Crystal & Case & Functional & Remark & Reaction threshold energy from thermochemistry at 0 K [eV] \\
\hline
gas-phase dissociative electron attachment e⁻ + ZnF(acac) → ZnF⁻ + acac & acac: acetylacetonato & PBE0-D3(BJ)//ωB97X-D3(BJ) & not checked against measurements & 2.10 \\
gas-phase dissociative ionization e⁻ + SiH3(NsBu2) → SiH3 + NsBu2⁺ (rearranged) + 2 e⁻ & - & PBE0-D3(BJ)//ωB97X-D3(BJ) & not checked against measurements & 8.04 \\
gas-phase ion-pair formation e⁻ + Cu(NH2)(acac) → Cu(acac)⁺ + NH2⁻ + e⁻ & acac: acetylacetonato & ωB97M-V//ωB97X-D3(BJ) & not checked against measurements & 9.41 \\
gas-phase dissociative electron attachment e⁻ + SnH3(OiPr) → SnH3⁻ + OiPr & - & PBE0-D3(BJ)//ωB97X-D3(BJ) & not checked against measurements & 1.32 \\
the gas-phase dissociative ionization e⁻ + SiO(OH) → SiO⁺ + OH + 2 e⁻ & - & PBE0-D3(BJ)//ωB97X-D3(BJ) & not checked against measurements & 14.11 \\
the gas-phase dissociative ionization e⁻ + C2F5CH=CH2 → CF3CF2CHCH + H⁺ + 2 e⁻ & parent molecule: 3,3,4,4,4-pentafluoro-1-butene & B2GP-PLYP-D3(BJ)//ωB97X-D3(BJ) & this method's mean absolute error is over its lab check's limit & 18.32 \\
the gas-phase dissociative ionization e⁻ + SiMe3(SH) → SiMe3⁺ + SH + 2 e⁻ & - & B2GP-PLYP-D3(BJ)//ωB97X-D3(BJ) & not checked against measurements & 10.15 \\
gas-phase dissociative ionization e⁻ + AlMe2(CH2SiMe3) → AlMe2⁺ + CH2SiMe3 + 2 e⁻ & - & r2SCAN-D4//ωB97X-D3(BJ) & not checked against measurements & 9.60 \\
gas-phase DEA reaction COCl2 + e⁻ → CCl2 + O⁻ & - & CCSD(T)//ωB97X-D3(BJ) & not checked against measurements & 5.70 \\
the gas-phase dissociative electron attachment e⁻ + Ru(allyl)Br(CO)3 → Ru(allyl)(CO)3⁻ + Br & - & PBE0-D3(BJ)//ωB97X-D3(BJ) & not checked against measurements & 0.93 \\
the gas-phase dissociative electron attachment e⁻ + ScCl2(NCO) → ScCl(NCO) + Cl⁻ & - & ωB97M-V//ωB97X-D3(BJ) & not checked against measurements; unsure, as CCSD(T) disagrees & 1.61 \\
gas-phase electron-impact dissociative ionization GeH2(NH2)2 + e⁻ → NH2⁺ + GeH2(NH2) + 2e⁻ & - & ωB97M-V//ωB97X-D3(BJ) & not checked against measurements & 14.68 \\
dissociative electron ionisation of an isolated MnOBr2 molecule giving neutral MnOBr, Br⁺ and 2 outgoing electrons & - & r2SCAN-D4//ωB97X-D3(BJ) & not checked against measurements & 14.81 \\
gas-phase DEA reaction ZrF2Cl + e⁻ → ZrF2 + Cl⁻ & - & ωB97M-V//ωB97X-D3(BJ) & not checked against measurements; a ground state's spin is unsure & 1.81 \\
gas-phase ion-pair formation e⁻ + InH(OiPr) → In(OiPr)⁺ + H⁻ + e⁻ & - & PBE0-D3(BJ)//ωB97X-D3(BJ) & not checked against measurements & 8.36 \\
gas-phase dissociative ionization e⁻ + MoO2Me → Mo(O)Me⁺ + O + 2 e⁻ & - & B2GP-PLYP-D3(BJ)//ωB97X-D3(BJ) & not checked against measurements & 14.21 \\
the gas-phase dissociative ionization e⁻ + Ni(CO)2(CNMe) → Ni(CO)2⁺ + CNMe + 2 e⁻ & CNMe: methyl isocyanide & PBE0-D3(BJ)//ωB97X-D3(BJ) & not checked against measurements; the double hybrid and the other functionals disagree & 9.11 \\
gas-phase dissociative ionization e⁻ + Hdmap → CH3CH(CH2)OH + NMe2⁺ + 2 e⁻ & parent molecule: 1-dimethylamino-2-propanol & CCSD(T)//ωB97X-D3(BJ) & a ground state's spin is unsure; the ion is taken intact, though it has a lower isomer & 12.43 \\
gas-phase dissociative ionization e⁻ + ZnEt(iPr) → ZnEt + iPr⁺ + 2 e⁻ & - & r2SCAN-D4//ωB97X-D3(BJ) & not checked against measurements & 9.75 \\
gas-phase DEA reaction MnCl2 + e⁻ → MnCl + Cl⁻ & - & B2GP-PLYP-D3(BJ)//ωB97X-D3(BJ) & not checked against measurements & 0.97 \\
gas-phase dissociative ionization e⁻ + InEt3 → InEt2⁺ + C2H5 + 2 e⁻ & - & B2GP-PLYP-D3(BJ)//ωB97X-D3(BJ) & not checked against measurements & 8.01 \\
the gas-phase dissociative electron attachment e⁻ + SnF4(NHMe2) → SnF3(NHMe2) + F⁻ & - & r2SCAN-D4//ωB97X-D3(BJ) & not checked against measurements & 1.48 \\
gas-phase ion-pair formation e⁻ + SeH(OtBu) → Se(OtBu)⁺ + H⁻ + e⁻ & - & PBE0-D3(BJ)//ωB97X-D3(BJ) & not checked against measurements & 10.41 \\
electron-impact ion-pair formation from gas-phase AlH2(NH2) giving AlH(NH2)⁺ and H⁻ & - & ωB97M-V//ωB97X-D3(BJ) & not checked against measurements & 9.67 \\